First-principles data

Within r2SCAN, a Zn atom (bonded to 4 O; 3.14 Å from the defect) at an O vacancy holding one H (charge -1; as H on metal; the missing O was bonded to 2 In and 1 Ga; nearest metals In at 1.9 Å, Ga at 1.9 Å, In at 2.1 Å, Zn at 3.9 Å and Zn at 3.9 Å) in amorphous InGaZnO4 of low density (5.53 g/cm³) (remark: not checked against measurements; a learned potential made the glass; metals trap two of the electrons, and in HSE06 such forms are almost never as stable as charge +1; without the cell's charged background, about 0.2 eV higher per unit of positive charge; with the core hole its sign may differ) is found to have an initial-state Zn 1s binding-energy shift (relative to its element's mean in the defect-free film) of 0.15 eV and an initial-state Zn 1s binding-energy shift (relative to the same atom without the defect) of -0.09 eV.
Within r2SCAN, a Zn atom (bonded to 4 O; to 5 O without the defect; 2.42 Å from the defect) at an O vacancy holding one H (charge -1; as H on metal; the missing O was bonded to 1 In and 3 Zn; nearest metals Zn at 2.0 Å, Zn at 2.1 Å, Zn at 2.4 Å, In at 2.5 Å and Zn at 3.1 Å) in amorphous In-Zn oxide (In:Zn = 1:3) (remark: not checked against measurements; a learned potential made the glass; it may ionize in a larger cell; metals trap two of the electrons, and in HSE06 such forms are almost never as stable as charge +1; includes a lasting rearrangement of the glass; without the cell's charged background, about 0.2 eV higher per unit of positive charge; with the core hole its sign may differ) is found to have an initial-state Zn 1s binding-energy shift (relative to its element's mean in the defect-free film) of 0.63 eV and an initial-state Zn 1s binding-energy shift (relative to the same atom without the defect) of 0.42 eV.
Within r2SCAN, a Zn atom (bonded to 4 O; 2.72 Å from the defect) at interstitial H (charge +1; as a hydroxyl; nearest metals Ga at 2.4 Å, Zn at 2.4 Å, Zn at 2.4 Å, Zn at 2.7 Å and Zn at 2.9 Å) in amorphous Ga-Zn oxide (Ga:Zn = 1:2) (remark: not checked against measurements; a learned potential made the glass; includes a lasting rearrangement of the glass; without the cell's charged background, about 0.2 eV higher per unit of positive charge; with the core hole its sign may differ) is found to have an initial-state Zn 1s binding-energy shift (relative to its element's mean in the defect-free film) of -0.03 eV and an initial-state Zn 1s binding-energy shift (relative to the same atom without the defect) of -0.26 eV.
A Zn atom (bonded to 3 O; to 4 O without the defect; 1.51 Å from the defect) at an O vacancy (charge 0; the missing O was bonded to 1 Ga and 3 Zn; nearest metals Zn at 1.5 Å, Zn at 1.6 Å, Zn at 1.6 Å, Ga at 2.7 Å and In at 3.5 Å) in amorphous InGaZnO_x (In/Ga/Zn molar ratio 1/2/1) was studied in r2SCAN (remark: not checked against measurements; a learned potential made the glass; with the core hole its sign may differ), where its initial-state Zn 1s binding-energy shift (relative to its element's mean in the defect-free film) equals 0.60 eV and its initial-state Zn 1s binding-energy shift (relative to the same atom without the defect) equals 0.62 eV.